the reaction Mo(CH2CHCH2)Cp(CO)2* → Mo(CH2CHCH2)Cp(CO)* + CO* on Mo(110)
functional: harmonic transition-state theory on RPBE//rev-vdW-DF2
remark: it probably has a faster way to split
200 °C forward rate constant, log10(k/s⁻¹): 8.7
300 °C forward rate constant, log10(k/s⁻¹): 9.5
400 °C forward rate constant, log10(k/s⁻¹): 10.0
log10 kb (s⁻¹ per site, unit coverages) at 300 °C: 5.8
log10 of the reactive sticking coefficient at 300 °C: 0.0

loss of one H atom from adsorbed BH₂ to the Ir(111) surface, leaving BH* and H*
functional: harmonic transition-state theory on r2SCAN+rVV10//rev-vdW-DF2
remark: the same calculation in rev-vdW-DF2 missed its lab check on barriers
200 °C forward rate constant, log10(k/s⁻¹): 12.8
300 °C forward rate constant, log10(k/s⁻¹): 12.9
400 °C forward rate constant, log10(k/s⁻¹): 12.9
log10 kb (s⁻¹ per site, unit coverages) at 300 °C: 9.4